Relaxed structures from a DFT study of the aqueous cleavage of the Si-N bond of SiF2-NH in the ring SiF2NH(SiH2NH)3 (a cluster model of silicon nitride) by OH⁻; 3 further explicit waters

They can include metastable forms and fragments. Learned potentials proposed many of the starting structures.

The reactants' complex (2 F, 17 H, 4 N, 4 O and 4 Si atoms, charge -1, singlet), relaxed in B3LYP-D4 in a continuum of water:
31
pbc="F F F"
F 2.773 0.204 -2.434
Si 2.176 0.377 -0.923
F 3.412 -0.273 -0.077
N 0.784 -0.442 -0.62
Si -0.666 -0.478 -1.484
N -1.987 0.254 -0.591
Si -1.913 1.804 0.19
N -0.64 2.799 -0.417
Si 0.954 2.988 0.217
N 2.156 2.058 -0.617
O -1.076 -4.026 0.752
O -2.022 -1.566 1.729
O 1.417 -3.114 -0.155
O 0.553 -0.635 2.14
H 0.514 0.276 2.467
H -0.542 0.193 -2.817
H -1.132 -1.864 -1.773
H -2.91 0.019 -0.966
H -1.648 1.661 1.64
H -3.236 2.447 -0.008
H -0.767 3.134 -1.375
H 0.845 2.596 1.644
H 1.411 4.395 0.11
H 2.988 2.583 -0.893
H -1.467 -3.187 1.085
H 1.217 -2.149 -0.346
H -2.149 -0.997 0.936
H -0.194 -3.754 0.411
H 1.654 -3.49 -1.016
H 0.636 -0.543 1.143
H -1.138 -1.269 2.05

The products' complex (2 F, 17 H, 4 N, 4 O and 4 Si atoms, charge -1, singlet), relaxed in B3LYP-D4 in a continuum of water:
31
pbc="F F F"
F -2.186 -0.483 0.275
Si -1.049 -1.222 1.374
F 0.037 -1.99 2.494
N -0.618 0.345 1.985
Si -1.222 1.897 1.557
N -0.873 2.434 -0.053
Si 0.64 2.423 -0.882
N 1.075 0.95 -1.677
Si 0.263 0.201 -2.994
N -0.939 -0.931 -2.447
O -2.291 -2.145 2.046
O 2.446 -1.269 -0.058
O 2.668 -1.225 2.732
O -0.181 -1.901 0.103
H 2.782 -1.207 1.757
H -0.573 2.819 2.53
H -2.695 2.024 1.701
H -1.695 2.555 -0.647
H 0.582 3.487 -1.914
H 1.695 2.698 0.123
H 1.632 0.302 -1.105
H -0.308 1.314 -3.798
H 1.189 -0.601 -3.83
H -1.218 -1.663 -3.102
H -3.145 -1.966 1.631
H 1.732 -1.496 2.815
H 2.909 -1.959 -0.556
H 0.077 0.349 2.729
H -1.773 -0.548 -1.996
H -0.468 -1.613 -0.802
H 1.504 -1.58 0.009

An intermediate (2 F, 17 H, 4 N, 4 O and 4 Si atoms, charge -1, singlet), relaxed in B3LYP-D4 in a continuum of water:
31
pbc="F F F"
F -1.957 1.613 1.778
Si -1.648 0.089 1.03
F -1.334 -1.502 0.271
N -0.108 -0.092 1.81
Si 0.908 -1.466 1.668
N 1.584 -1.728 0.072
Si 0.805 -2.136 -1.438
N 0.02 -0.82 -2.227
Si -1.57 -0.166 -2.028
N -1.761 0.763 -0.579
O -3.037 -0.529 1.751
O 0.668 2.457 -0.788
O 0.014 3.578 1.678
O 2.849 0.783 -0.549
H -0.091 1.837 -0.719
H 0.238 -2.701 2.15
H 2.089 -1.233 2.544
H 2.508 -2.165 0.135
H 1.93 -2.572 -2.306
H -0.154 -3.257 -1.31
H 0.661 -0.194 -2.719
H -2.552 -1.27 -2.149
H -1.793 0.78 -3.154
H -2.232 1.663 -0.664
H -3.197 -1.456 1.523
H 3.406 1.003 0.213
H 1.465 1.882 -0.698
H 0.241 0.691 2.358
H -0.721 2.956 1.845
H 2.412 -0.071 -0.307
H 0.356 3.265 0.809

An intermediate (2 F, 17 H, 4 N, 4 O and 4 Si atoms, charge -1, singlet), relaxed in B3LYP-D4 in a continuum of water:
31
pbc="F F F"
F -1.337 -3.029 0.793
Si -0.671 -1.469 1.06
F 0.034 0.112 1.215
N 0.863 -2.147 1.475
Si 2.339 -1.282 1.696
N 2.956 -0.464 0.295
Si 2.45 0.978 -0.494
N 1.126 0.699 -1.58
Si 0.27 -0.736 -1.889
N -1.056 -1.026 -0.691
O -1.909 -1.095 2.106
O -2.707 1.555 1.94
O -2.418 1.215 -0.63
O -0.901 2.887 -1.953
H 0.932 -3.162 1.446
H 3.362 -2.298 2.059
H 2.227 -0.294 2.793
H 3.641 -1.01 -0.231
H 2.068 2.01 0.499
H 3.614 1.492 -1.265
H 0.592 1.546 -1.834
H 1.151 -1.918 -1.853
H -0.446 -0.645 -3.181
H -1.68 -1.745 -1.076
H -2.072 -0.13 2.213
H -2.609 1.475 0.928
H -2.087 2.251 2.202
H -3.283 1.107 -1.051
H -1.532 2.254 -1.469
H -1.254 2.957 -2.852
H -1.664 -0.089 -0.674

An intermediate (2 F, 17 H, 4 N, 4 O and 4 Si atoms, charge -1, singlet), relaxed in B3LYP-D4 in a continuum of water:
31
pbc="F F F"
F -1.304 -0.072 -3.012
Si -0.988 0.231 -1.351
F -2.311 1.226 -1.272
N -1.291 -1.435 -0.946
Si -1.817 -2.314 0.431
N -0.497 -2.636 1.502
Si 1.194 -2.533 1.164
N 1.631 -0.902 0.81
Si 0.791 0.467 1.403
N -0.848 0.691 0.725
O 0.443 0.927 -1.529
O -1.16 3.729 0.687
O 2.617 -0.363 -2.059
O 0.696 3.477 -1.292
H -1.387 -1.989 -1.798
H -2.436 -3.567 -0.078
H -2.851 -1.585 1.216
H -0.742 -3.005 2.423
H 1.622 -3.344 -0.004
H 1.867 -3.058 2.379
H 2.101 -0.768 -0.093
H 0.605 0.285 2.864
H 1.539 1.711 1.146
H -1.58 0.276 1.309
H -1.06 1.702 0.729
H -0.453 3.714 -0.01
H -0.715 4.057 1.482
H 2.383 -1.147 -2.577
H 1.739 0.126 -1.908
H 1.59 3.637 -0.956
H 0.62 2.461 -1.383

An intermediate (2 F, 17 H, 4 N, 4 O and 4 Si atoms, charge -1, singlet), relaxed in B3LYP-D4 in a continuum of water:
31
pbc="F F F"
F -1.794 -2.307 0.108
Si -1.05 -0.84 0.032
F -1.248 -0.622 1.733
N -2.036 0.541 -0.265
Si -2.548 1.671 0.941
N -1.285 2.485 1.802
Si -0.122 1.91 2.948
N 1.276 1.109 2.316
Si 1.503 -0.489 1.682
N 0.663 -0.854 0.218
O -0.925 -1.14 -1.827
O 0.686 -3.058 -2.51
O 2.4 -1.191 -2.429
O 0.643 0.518 -3.051
H -2.235 0.793 -1.231
H -3.435 1.023 1.936
H -3.315 2.719 0.218
H -1.019 3.376 1.374
H 0.388 3.113 3.656
H -0.808 1.006 3.895
H 2.018 1.757 2.042
H 1.16 -1.461 2.747
H 2.951 -0.609 1.369
H 1.249 -0.944 -0.613
H -0.411 -0.407 -2.316
H -0.407 -1.982 -2.067
H 0.871 -3.676 -1.788
H 3.128 -1.28 -3.059
H 1.463 -2.358 -2.492
H 1.441 -0.126 -2.831
H 0.803 1.323 -2.536
